Simulation summary

Formula; Space group; System; Method; Remark; γ_surf [J/m²]
Hg4Se3S(210) surface; Pmn2_1; -; r2SCAN+rVV10; perhaps lowered by a distortion; 0.27
ZnN2O2F4(10-1) surface; P2_1/c; -; r2SCAN+rVV10; -; 0.34
AlIrO3(10-13) surface; P6_3/mmc; -; r2SCAN meta-GGA; -; 2.41
InAlTe2(01-18) surface; R3m; -; r2SCAN meta-GGA; may be polar; 0.32
Ge3SiS8(112) surface; Cc; -; r2SCAN+rVV10; may be polar; 0.53
ZnCo2O4(20-1) surface; P2/m; spin-restricted; r2SCAN meta-GGA; -; 1.68
AlSi7C7N(0001) surface; R3m; -; r2SCAN meta-GGA; may be polar; 3.68
ScPtCd; Cmcm; (130) surface; r2SCAN meta-GGA; -; 1.12
CoNi2Si6; Cmcm; (031) surface, no spin; DFT (PBEsol); -; 1.65
Li2AuAlSb2(112) surface; I-42d; -; r2SCAN meta-GGA; may be polar; 0.41
Bi3Rh3O11(0001) surface; P-3m1; -; r2SCAN meta-GGA; -; 0.73
NbRuB2(112) surface; Pmc2_1; -; DFT (PBEsol); -; 2.60